Computed values

ωB97X-D3(BJ) predicts that gaseous Si(O)Me⁺ (singlet, cation of: methyloxosilicon) has a zero-point energy of 1.085 eV, a smallest harmonic wavenumber of 191 cm^-1 and a largest harmonic wavenumber of 3149 cm^-1. transition-state theory on HSE06-D3(BJ)//r2SCAN+rVV10 predicts that tetrakis(dimethylamido)molybdenum adsorbed on a full inhibitor layer of bis(dimethylamino)dimethylsilane (bound by SiMe2(NMe2)2 + H* → SiC4H12N* + C2H7N; 1.8 per nm²), less one molecule per cell, on amorphous Al2O3 with 7.2 OH per nm² (1.11 nm² cell) (remark: not checked against measurements; its electronic state is in doubt; one patch of a glass that a learned potential made; the slab has a lower form; with estimated vibrations) has an Arrhenius activation energy for molecular desorption (250 °C) of 1.34 eV, a base-10 logarithm of the rate constant for desorption of the intact molecule in s⁻¹ at 150 °C of 7.2, a base-10 logarithm of the rate constant for desorption of the intact molecule in s⁻¹ at 250 °C of 10.2 and a base-10 logarithm of the rate constant for desorption of the intact molecule in s⁻¹ at 350 °C of 12.3.